the gas-phase abstraction GeH4 + O → GeH3 + OH by ωB97M-V//ωB97X-D3(BJ) -> Eckart tunneling coefficient of the highest-lying transition state at 100 °C 0.91, Eckart tunneling coefficient of the highest-lying transition state at 200 °C 0.93, Eckart tunneling coefficient of the highest-lying transition state at 300 °C 0.94, Eckart tunneling coefficient of the highest-lying transition state at 400 °C 0.94
hexagonal La₂O₃ (space group P3̄m1), substitutional antimony on the lanthanum site, net magnetization 0 μB (q = +2), 1 μB (q = +1), metastable geometry for q = +1 by HSE06 (remark: one charge is never the lowest (negative U); such energies were too low in their lab check) -> photon energy of vertical emission on electron capture at charge +2, if radiative 0.31 eV, vertical excitation energy from the defect level to the CBM, initial charge state +1 4.39 eV
(O₂)_i in a-GaZnO (Ga:Zn = 2:1), averaged over sites neighbouring voids by HSE06 + transition-state theory with r²SCAN prefactors (remark: a learned potential made the glass; not checked against measurements; it may sooner change its charge at most sites; a lower hop is often missed; one hop doesn't show how mobile it is) -> log10 of the lowest-barrier hop rate per second for O₂ migration, charge 0, at 100 °C -9.3, log10 of the lowest-barrier hop rate per second for O₂ migration, charge 0, at 250 °C -3.3, log10 of the lowest-barrier hop rate per second for O₂ migration, charge 0, at 400 °C 0.0
w-AlN, substitutional nickel on the aluminum site, charge +1, spin 1, about C3v symmetry, nucleus: Al with 4 N at 1.88 to 1.90 Å, 3.14 Å from the atom with the most spin, mean of 6 alike by r²SCAN on HSE06 geometries (remark: may be spin-contaminated) -> local spin population from Voronoi analysis 0.008 electrons
4H-SiC (space group P63mc), Cl on C's site next to Ti on Si's site, 4H polytype, charge +3, on the C site with 4 Si at 1.89 Å and the Si site with 4 C at 1.88 to 1.89 Å by r2SCAN (remark: such values missed their lab check) -> initial-state EB(defective) − EB(pristine) for C 1s, averaged over 3 atoms 2.3 Å from the defect center 0.83 eV, initial-state EB(defective) − EB(pristine) for Si 2p, averaged over 3 atoms 3.0 Å from the defect center 1.97 eV, initial-state C 1s core-level binding energy shift relative to the pristine crystal, averaged over 5 atoms at 3.4 Å from the defect center (lower value of 2 inequivalent site types at that distance) 1.31 eV, initial-state ΔEB(C 1s) w.r.t. perfect crystal (one atom at r = 3.4 Å from defect center, higher-valued of 2 site types at this r) 2.17 eV, initial-state EB(defective) − EB(pristine) for Si 2p, averaged over 3 atoms 3.6 Å from the defect center 1.14 eV, initial-state EB(defective) − EB(pristine) for C 1s, averaged over 3 atoms 4.4 Å from the defect center 1.33 eV
non-crystalline In–Ga–Zn oxide with [In]:[Ga]:[Zn] = 2:3:1, Ga atom (with a share of the trapped electrons; neighbours O at 1.87, 1.87 and 1.88 Å; nearest metal Ga at 2.44 Å; 1.56 Å from the defect) at an O vacancy (charge 0; the missing O was bonded to 2 Ga and 1 Zn; nearest metals Ga at 1.6 Å, Ga at 1.7 Å, Zn at 2.7 Å, Ga at 3.4 Å and Zn at 3.5 Å) by r2SCAN (remark: a learned potential made the glass) -> change in s-orbital occupation in the atomic sphere relative to the same atom in the defect-free structure 0.07
Ti2AlN (space group P63/mmc), Mn on Ti's site by PBEsol on r²SCAN geometries (remark: not checked against measurements) -> defect formation energy of dissolved Mn, chemical potentials fixed by bulk Mn and bulk Ti 2.06 eV
alpha-Al₂O₃, substitutional iridium on the aluminum site, charge -3, spin 1/2, about C1 symmetry, nucleus: Al with 3 O at 1.79 to 1.81 Å, 2.34 Å from the atom with the most spin by PBEsol on HSE06 geometries (remark: this charge is never the stable one; the isotropic part lacks core polarization) -> isotropic hyperfine parameter a for ²⁷Al -7.31 MHz, ²⁷Al dipolar hyperfine coupling b (A∥ = a_iso + 2b) 0.67 MHz
wurtzite GaN (space group P63mc), F on N's site next to Sc on Ga's site, net spin 0 μB at charge +2 and 1 μB at charge +1 by HISS (remark: one charge is never the lowest (negative U); one vibration describes it poorly; from an extrapolated curve; such values missed their lab check) -> Huang–Rhys factor for lattice relaxation after the charge-state change +2 → +1, evaluated in charge state +1 48
titanium nitride (Ti₂N) (space group P4₂/mnm), B bound to the N vacancy, B at a site neighboring 6 Ti by r2SCAN -> closest B-Ti contact 2.13 Å, B offset from the closest perfect-lattice N position (a vacancy) 0.00 Å
the aqueous cleavage of the Al-N bond of Al(NH2)2(NH3)-NHAl(NH2)2(NH3) (a cluster model of AlN) by HF2⁻, 3 further explicit waters, etchant at 1 mol/L, a path on which the metal first binds the new group by ωB97M-V/SMD//B3LYP-D4 (remark: this method missed its lab check; the metal has fewer neighbors than in many solids, so may react far more easily than its film; the metal may hold too few waters; ωB97M-V's barriers on metals are below measured ones; forms with a further bridge, which can be much lower, were left out) -> ΔG‡ at 25 °C (maximum rise in G from the reactants or any prior minimum) 43.7 kJ/mol, common logarithm of the transition-state theory (TST) rate per bond per second in 1 molar etchant at 25 °C 5.1
6-cation-layer free-standing (100) slab of α-PbO₂-structured TiO₂ (Pbcn), indexed with a = 4.5 Å, b = 5.5 Å, c = 4.9 Å, coverage of 1 HF per 27 Å² on each surface by r²SCAN+rVV10 (remark: not checked against measurements) -> mean nearest-neighbor cation–anion distance in cation layer 1 from the surface (two-face average) 1.882 Å, mean nearest-neighbor cation–anion distance in cation layer 2 from the surface (two-face average) 1.940 Å, mean nearest-neighbor cation–anion distance in cation layer 3 from the surface (two-face average) 1.943 Å
Ge4SeS3 (space group P-1), interstitial Cr, an ordered alloy by HSE06 (remark: a lower state may be missing; this method missed its lab check) -> lowest stable net charge -1 e
tantalum nitride (TaN) (space group P6̄m2), I bound to the Ta vacancy by r²SCAN+rVV10 on rescaled r²SCAN geometries (remark: not checked against measurements; the small cell strains the interstitial, raising its energy) -> log₁₀ cv for 50% I trapping at 100 °C (cv in vacancies per host atom) -145.9, log₁₀ cv for 50% I trapping at 400 °C (cv in vacancies per host atom) -81.0, log₁₀ cv for 50% I trapping at 800 °C (cv in vacancies per host atom) -50.9
hydroxylated monoclinic ZrO2(-111), with 4.5 bridging OH per nm², intact adsorbed BuSH, coverage 0.75 per nm² by r²SCAN on r²SCAN+rVV10 geometries (remark: at best metastable, as a reacted form is lower; a bond of the surface opens) -> ΔVL on adsorption with respect to the adsorbate-free substrate -0.17 eV
the gas-phase dissociative electron attachment e⁻ + GeCpCl3 → GeCpCl2⁻ + Cl by B2GP-PLYP-D3(BJ)//ωB97X-D3(BJ) (remark: not checked against measurements) -> 0 K thermochemical limit for the reaction 0.48 eV